First-principles data

With PBEsol, we obtain for NaAgSe (Cmme, no. 67) (in the unit cell of NaAgS) (remark: doubtful) a harmonic average of the effective mass of holes over crystal directions of 0.841 m_0.

Calculations on Ba2SrWO6 (C2/m, no. 12) with HSE06 yield a V/N of 15.8 A^3/atom.

With EV93, we obtain for Co5AlCu (I4mm, no. 107) ((001)-plane biaxial strain: +1.6%, cell clamped out of plane) a DOS within ~0.2 eV of E_F of 1.024 states/eV per atom, a spin polarization near E_F of -68.52 % and a highest spin magnetic moment among all atomic sites of 1.790 Bohr magnetons.

With HSE06, we obtain for Mg5SSeTe3 (R3m, no. 160) a V/N of 29.7 A^3/atom.

Calculations on HgInAsS (R3m, no. 160) with PBEsol yield a Voigt–Reuss–Hill shear modulus of 21.64 GPa, a Hill Young's modulus E_H of 57.48 GPa, an elastic tensor component C11 of 88.52 GPa, an elastic tensor component C12 of 39.58 GPa, an elastic tensor component C13 of 36.37 GPa and an elastic tensor component C33 of 101.0 GPa.

Calculations on icosahedral boron arsenide (B6As) ([0001]–[11-20] shear strain: +1.5%) with PBEsol yield an average nearest-neighbor distance of 1.779 angstrom, a shortest B–neighbor distance in the first coordination shell of 1.722 angstrom and a maximum first-shell bond length around boron of 2.001 angstrom.

Calculations on UAgGa (P63/mmc) with PBEsol+D3(BJ)-ATM yield a V/N of 18.0 A^3/atom.

Calculations on USbBi (P4/nmm, no. 129) (biaxial ε_∥ = +2.4%, (001) plane) with LDA+SOC yield a DOS within ~0.4 eV of E_F of 1.804 states/eV per atom, a highest spin magnetic moment among all atomic sites of 1.499 Bohr magnetons and a largest orbital moment magnitude on any atom of 2.884 Bohr magnetons.

With r²SCAN, we obtain for Ga2AlN2P (P3m1, no. 156) (under 15 GPa) a cell length a of 3.251 angstrom, a lattice constant c of 8.265 angstrom, a crystal density of 4.948 g/cm³, an average nearest-neighbor distance of 1.968 angstrom, a shortest Ga–neighbor distance in the first coordination shell of 1.910 angstrom and a maximum first-shell bond length around gallium of 1.958 angstrom.

Calculations on Ti2Mo5Co (Pmmm, no. 47) (+3% [100] uniaxial strain) with HSEsol yield a net magnetic moment μ of 0.16 μB/atom.

With HSE06, we obtain for K4ThSe4 (C2/m) a calculated direct gap E_g,dir of 2.722 eV, a Voigt–Reuss–Hill shear modulus of 9.74 GPa, a Hill Young's modulus E_H of 24.94 GPa, a polycrystalline Poisson's ratio ν (Hill average) of 0.280, a speed of sound (longitudinal, polycrystalline) of 3.029 km s⁻¹ and a transverse wave speed c_T in a polycrystalline solid of 1.675 km s⁻¹.

With PBEsol, we obtain for SrMg3PbN4 (Cm, no. 8) ([001] axis strained by +3%, remaining dimensions unchanged) (remark: doubtful: the gap is so narrow that the bands may be inverted) a harmonic average of the effective mass of holes over crystal directions of 1.155 m_0.